DFT results

| crystal | space group | system | method | remark | result |
|---|---|---|---|---|---|
| BiSbO4 | P-4m2 | - | revTPSS | - | DOS near E_F (about ±0.2 eV) 0.245 states/eV per atom |
| hexagonal ferrous selenide | P6₃/mmc, No. 194 | - | r2SCAN | - | DOS near E_F (about ±0.2 eV) 1.138 states/eV per atom; degree of spin polarisation around E_F -44.98 %; largest local magnetic moment (spin contribution) 2.886 μB |
| Cu₂PdSn | F4̄3m, No. 216 | - | PBEsol | - | DOS near E_F (about ±0.2 eV) 0.311 states/eV per atom; avg. Fermi velocity v_F 10.56 10⁵ m/s |
| Ho₂O₂Te (holmium oxytelluride) | P3̄m1, No. 164 | on the lattice of Ho2O2Se | PBEsol | doubtful | DOS near E_F (about ±0.2 eV) 1.031 states/eV per atom; degree of spin polarisation around E_F -89.97 % |
| Mo2NbGe6 | C222 | - | r2SCAN | - | DOS near E_F (about ±0.2 eV) 0.376 states/eV per atom |
| ordered W₀.₅Mo₀.₅ | Ama2, No. 40 | +2.4% uniaxial strain along [010] | PW91 | - | DOS near E_F (about ±0.2 eV) 0.453 states/eV per atom |
| Pt2Sb | P4/nmm | - | PBE | - | DOS near E_F (about ±0.2 eV) 0.478 states/eV per atom |
| AsTe | Fm3̄m, No. 225 | +1% biaxial strain in the (001) plane | PBE | - | DOS near E_F (about ±0.2 eV) 0.531 states/eV per atom; avg. Fermi velocity v_F 14.81 10⁵ m/s |
| Bi2RuVO6 | P4/mmm | at 12 GPa | PBEsol | - | DOS near E_F (about ±0.2 eV) 0.606 states/eV per atom; degree of spin polarisation around E_F 50.03 %; largest local magnetic moment (spin contribution) 0.925 μB |
| KCu₄S₃ | P4/mmm, No. 123 | - | PBEsol | - | DOS near E_F (about ±0.2 eV) 0.430 states/eV per atom |
| TiNbSi₂ | Immm, No. 71 | - | r2SCAN | - | DOS near E_F (about ±0.2 eV) 0.437 states/eV per atom; avg. Fermi velocity v_F 5.667 10⁵ m/s |
| LuNi₄Sn | F4̄3m, No. 216 | +1% biaxial strain in the (001) plane, other dimensions held | PBEsol | - | DOS near E_F (about ±0.2 eV) 0.864 states/eV per atom; total energy per atom referenced to zero strain 2.760 meV/atom; average in-plane stress (tensile positive) 3.313 GPa |
| HfZrN | Cmmm, No. 65 | -2.4% biaxial strain in the (100) plane | PBE | - | DOS near E_F (about ±0.2 eV) 0.450 states/eV per atom; average in-plane stress (tensile positive) -10.77 GPa |
| HfZrWSe6 | P3m1 | - | rSCAN | - | DOS near E_F (about ±0.2 eV) 0.221 states/eV per atom |
| SiZrSnS₆ | P3m1, No. 156 | - | PBEsol | - | DOS near E_F (about ±0.2 eV) 0.329 states/eV per atom |
| Ti₃Al₅ | Pmmm, No. 47 | +2% biaxial strain in the (010) plane | PBE | - | DOS near E_F (about ±0.2 eV) 0.627 states/eV per atom |